Computed values

We ran DFT (r2SCAN) on PmAg4Zn2 [I4/mmm] (remark: 4f moments left out) and found that its magnetic moment is 0.00 Bohr magnetons per atom.

We ran r2SCAN+U+rVV10 on MnSnBr<sub>4</sub> [No. 18] and found that its calculated direct band gap is 2.95 eV.